We ran HSE06 on r2SCAN geometries on a Ga atom (bonded to 5 O; 3.60 Å from the defect) at an O vacancy (charge +2; the missing O was bonded to 1 In and 3 Ga; nearest metals Ga at 2.1 Å, Ga at 2.2 Å, Ga at 2.3 Å, In at 2.5 Å and Ga at 3.1 Å) in amorphous phase of In-Ga-Zn-O with 1:4:1 cation stoichiometry (remark: such values missed their lab check; a learned potential made the glass; includes a lasting rearrangement of the glass) and found that its NQCC C_Q for Ga-71 is 19.6 MHz. We ran HSE06 on r2SCAN geometries on a Ga atom (with a share of the trapped electrons; neighbours O at 1.86, 1.93 and 1.93 Å; nearest metal Ga at 2.55 Å; 1.32 Å from the defect) at an O vacancy (charge 0; the missing O was bonded to 2 Ga and 1 Zn; nearest metals Ga at 1.3 Å, Ga at 1.5 Å, Zn at 3.1 Å, Ga at 3.9 Å and In at 3.9 Å) in low-density a-InGaZnO4 (ρ = 5.24 g/cm³) (remark: such values missed their lab check; a learned potential made the glass) and found that its NQCC C_Q for Ga-71 is -15.1 MHz and its EFG tensor asymmetry is 0.57. When a Ga atom (bonded to 4 O; 2.58 Å from the defect) at an O vacancy (charge +2; the missing O was bonded to 3 Ga; nearest metals Ga at 2.1 Å, Ga at 2.6 Å, Ga at 2.7 Å, Ga at 2.9 Å and Ga at 3.8 Å) in amorphous Ga-Zn oxide (Ga:Zn = 5:1) is calculated with r2SCAN (remark: such values missed their lab check; a learned potential made the glass; includes a lasting rearrangement of the glass), the NQCC C_Q for Ga-71 is -34.6 MHz and the EFG tensor asymmetry is 0.58. When a Ga atom (with a share of the trapped electrons; neighbours O at 1.88, 1.99, 2.03 and 2.08 Å; nearest metal In at 2.74 Å; 1.72 Å from the defect) at an O vacancy (charge 0; the missing O was bonded to 1 In and 2 Ga; nearest metals In at 1.6 Å, Ga at 1.7 Å, Ga at 2.4 Å, Ga at 3.2 Å and Ga at 3.7 Å) in amorphous In-Ga oxide (In:Ga = 1:2) is calculated with HSE06 on r2SCAN geometries (remark: such values missed their lab check; a learned potential made the glass), the NQCC C_Q for Ga-71 is -14.9 MHz and the EFG tensor asymmetry is 0.68. When a Ga atom (bonded to 4 O at 1.85 to 1.90 Å) in amorphous In-Ga oxide (In:Ga = 1:1) (defect-free, quenched sample 6) is calculated with r2SCAN with semicore states (remark: such values missed their lab check; a learned potential made the glass), the NQCC C_Q for Ga-71 is -15.7 MHz. When a Ga atom (bonded to 4 O; 3.33 Å from the defect) at interstitial H (charge -1; as a hydroxyl; nearest metals Ga at 2.4 Å, Zn at 2.6 Å, In at 2.8 Å, Ga at 3.0 Å and Ga at 3.1 Å) in amorphous In-Ga-Zn oxide (In:Ga:Zn = 2:3:1) is calculated with r2SCAN (remark: such values missed their lab check; a learned potential made the glass; metals trap two of the electrons, and in HSE06 such forms are almost never as stable as charge +1; includes a lasting rearrangement of the glass), the NQCC C_Q for Ga-71 is 22.8 MHz and the EFG tensor asymmetry is 0.59. We ran HSE06 on r2SCAN geometries on a Ga atom (bonded to 4 O; 3.04 Å from the defect) at an O vacancy (charge 0; the missing O was bonded to 1 In and 2 Ga; nearest metals Ga at 1.6 Å, Ga at 1.8 Å, In at 2.5 Å, Ga at 3.0 Å and Zn at 3.2 Å) in amorphous In-Ga-Zn oxide (In:Ga:Zn = 1:3:2) (remark: such values missed their lab check; a learned potential made the glass) and found that its NQCC C_Q for Ga-71 is 19.1 MHz. We ran LAK on r2SCAN geometries on a Ga atom (bonded to 4 O and 1 H; to 4 O without the defect; 1.86 Å from the defect) at an O vacancy with one H 2.9 Å away (charge -1; as H on metal; the missing O was bonded to 2 Ga and 1 Zn; the metals nearest to the vacant site are In at 2.1 Å, In at 2.1 Å, Zn at 2.2 Å, Zn at 3.3 Å and Ga at 3.4 Å) in amorphous In-Ga-Zn oxide (In:Ga:Zn = 2:1:2) (remark: such values missed their lab check; a learned potential made the glass; it may ionize in a larger cell; metals trap two of the electrons, and in HSE06 such forms are almost never as stable as charge +1; includes a lasting rearrangement of the glass) and found that its NQCC C_Q for Ga-71 is -20.8 MHz. When a Ga atom (bonded to 4 O; 3.10 Å from the defect) at an O vacancy holding two H (charge +2; as one H on metal and a hydroxyl; the missing O was bonded to 2 Ga and 1 Zn; nearest metals Zn at 1.7 Å, Ga at 1.8 Å, Ga at 3.1 Å, Ga at 3.3 Å and Ga at 3.3 Å) in amorphous Ga-Zn mixed oxide with a molar Ga-to-Zn ratio of 2:1 is calculated with LAK on r2SCAN geometries (remark: such values missed their lab check; a learned potential made the glass; includes a lasting rearrangement of the glass), the NQCC C_Q for Ga-71 is 18.9 MHz. We ran LAK on r2SCAN geometries on a Ga atom (bonded to 4 O; to 5 O without the defect; 2.41 Å from the defect) at an O vacancy (charge +2; the missing O was bonded to 1 In, 1 Ga and 2 Zn; nearest metals Zn at 2.1 Å, Zn at 2.3 Å, In at 2.4 Å, Ga at 2.4 Å and Zn at 3.3 Å) in amorphous In-Ga-Zn oxide (In:Ga:Zn = 2:1:3) (remark: such values missed their lab check; a learned potential made the glass) and found that its NQCC C_Q for Ga-71 is -14.4 MHz. When a Ga atom (bonded to 4 O at 1.81 to 1.86 Å) in amorphous In-Ga-Zn oxide (In:Ga:Zn = 1:3:6) (defect-free, quenched sample 7) is calculated with r2SCAN with semicore states (remark: such values missed their lab check; a learned potential made the glass), the NQCC C_Q for Ga-71 is -14.2 MHz. We ran LAK on r2SCAN geometries on a Ga atom (bonded to 4 O at 1.82 to 1.95 Å) in amorphous Ga-Zn mixed oxide with a molar Ga-to-Zn ratio of 1:2 (defect-free, quenched sample 6) (remark: such values missed their lab check; a learned potential made the glass) and found that its NQCC C_Q for Ga-71 is 21.6 MHz. When a Ga atom (bonded to 4 O; 3.23 Å from the defect) at an O vacancy holding one H (charge +1; as H on metal; the missing O was bonded to 1 In, 1 Ga and 1 Zn; nearest metals Zn at 2.0 Å, Ga at 2.0 Å, In at 2.9 Å, Ga at 3.1 Å and Ga at 3.2 Å) in amorphous In-Ga-Zn oxide (In:Ga:Zn = 1:2:1) is calculated with r2SCAN (remark: such values missed their lab check; a learned potential made the glass), the NQCC C_Q for Ga-71 is 14.0 MHz and the EFG tensor asymmetry is 0.82. When a Ga atom (bonded to 4 O at 1.82 to 1.89 Å) (the lower in coupling of 2 such) in amorphous phase of In-Ga-Zn-O with 3:1:1 cation stoichiometry (defect-free, quenched sample 8) is calculated with LAK on r2SCAN geometries (remark: such values missed their lab check; a learned potential made the glass), the NQCC C_Q for Ga-71 is -18.3 MHz. We ran LAK on r2SCAN geometries on a Ga atom (bonded to 5 O; 3.77 Å from the defect) at an O vacancy holding one H (charge +1; as H on metal; the missing O was bonded to 3 Ga; nearest metals Ga at 2.0 Å, Ga at 2.0 Å, Ga at 2.2 Å, Ga at 3.1 Å and Ga at 3.3 Å) in amorphous Ga2O3 (remark: such values missed their lab check; a learned potential made the glass) and found that its NQCC C_Q for Ga-71 is 29.0 MHz. We ran r2SCAN on a Ga atom (bonded to 4 O; 2.35 Å from the defect) at interstitial H (charge -1; as a hydroxyl; nearest metals Ga at 2.4 Å, Ga at 2.6 Å, Ga at 2.6 Å, Zn at 2.7 Å and Zn at 2.8 Å) in amorphous In-Ga-Zn oxide (In:Ga:Zn = 1:1:4) (remark: such values missed their lab check; a learned potential made the glass; it may ionize in a larger cell; metals trap two of the electrons, and in HSE06 such forms are almost never as stable as charge +1; includes a lasting rearrangement of the glass) and found that its NQCC C_Q for Ga-71 is -8.6 MHz and its EFG tensor asymmetry is 0.16. We ran r2SCAN with semicore states on a Ga atom (bonded to 4 O at 1.79 to 2.00 Å) in amorphous In-Ga mixed oxide with a molar In-to-Ga ratio of 1:5 (defect-free, quenched sample 4) (remark: such values missed their lab check; a learned potential made the glass) and found that its NQCC C_Q for Ga-71 is -29.3 MHz. We ran r2SCAN on a Ga atom (bonded to 5 O; 2.43 Å from the defect) at interstitial H (charge -1; as a hydroxyl; nearest metals Ga at 2.4 Å, In at 2.7 Å, Ga at 2.8 Å, Ga at 3.0 Å and Ga at 3.0 Å) in amorphous In-Ga-Zn oxide (In:Ga:Zn = 3:2:1) (remark: such values missed their lab check; a learned potential made the glass; metals trap two of the electrons, and in HSE06 such forms are almost never as stable as charge +1) and found that its NQCC C_Q for Ga-71 is -14.7 MHz and its EFG tensor asymmetry is 0.80. When a Ga atom (bonded to 4 O; 3.66 Å from the defect) at interstitial H (charge +1; as a hydroxyl; nearest metals Zn at 2.3 Å, Ga at 2.3 Å, Zn at 2.4 Å, Ga at 2.6 Å and Ga at 2.6 Å) in amorphous Ga-Zn mixed oxide with a molar Ga-to-Zn ratio of 1:1 is calculated with r2SCAN (remark: such values missed their lab check; a learned potential made the glass), the NQCC C_Q for Ga-71 is -8.7 MHz and the EFG tensor asymmetry is 0.60. When a Ga atom (bonded to 4 O; 3.98 Å from the defect) at an O vacancy with one H 3.7 Å away (charge -1; as H on metal; the missing O was bonded to 2 In and 1 Ga; the metals nearest to the vacant site are In at 2.0 Å, In at 2.0 Å, In at 3.4 Å, In at 3.4 Å and In at 3.5 Å) in amorphous In-Ga mixed oxide with a molar In-to-Ga ratio of 3:1 is calculated with HSE06 on r2SCAN geometries (remark: such values missed their lab check; a learned potential made the glass; metals trap two of the electrons, and in HSE06 such forms are almost never as stable as charge +1), the NQCC C_Q for Ga-71 is 15.4 MHz.